CHOH on Rh(111) in the presence of preadsorbed acac (1.9 ligands/nm²), 1.57 nm² cell, acac: acetylacetonate by rev-vdW-DF2 => shortest bond from adsorbate C to surface Rh 2.01 Å, shortest bond from adsorbate O to surface Rh 2.26 Å, C-H bond length within the adsorbate 1.11 Å, C-O bond length within the adsorbate 1.42 Å, O-H bond length within the adsorbate 1.04 Å